DFT results

Within r2SCAN meta-GGA, ZrRu2SiGe (Pmmn, no. 59) ((2+2) SL) is found to have an E_f of -0.67 eV per atom. Ag4InGa (Amm2) (1 + 1 superlattice) was studied in HSE06 hybrid DFT, where its mean atomic volume equals 18.3 A^3/atom. Within MS-PBEl, Ti2MoRu4Ag (P4/mmm, no. 123) is found to have a DOS within ~0.4 eV of E_F of 0.636 states/eV per atom. PtAuNiGa (P4/nmm, no. 129) ((1+1) SL) was studied in rMGGAC, where its DOS within ~0.4 eV of E_F equals 0.671 states/eV per atom. PtAlIn (P4/nmm, no. 129) ((1+1) SL) was studied in r2SCAN meta-GGA, where its mean atomic volume equals 19.4 A^3/atom. Within HSE06 hybrid DFT, SnPbTe2 (P4/nmm, no. 129) ((4+4) SL) is found to have a mean atomic volume of 33.4 A^3/atom. ZnCdC2N4 (P-3m1, no. 164) ((3+3) SL) was studied in DFT (PBEsol), where its average electron effective mass equals 0.69 m_e. InGaP2 (Cmmm, no. 65) ((3+3) SL) was studied in HSE06 hybrid DFT, where its calculated density equals 4.240 g/cm³, its mean NN distance equals 2.417 Å, its a-axis lattice constant equals 9.702 Å, its lattice constant b equals 9.840 Å, its lattice constant c equals 12.13 Å and its mean interatomic distance between indium and its 4 nearest neighbouring atoms equals 2.541 Å.